Computed values

* ZnIn2HfO6 (space group R3): MACE-MPA-0 (machine-learned potential) formation energy -2.21 eV/atom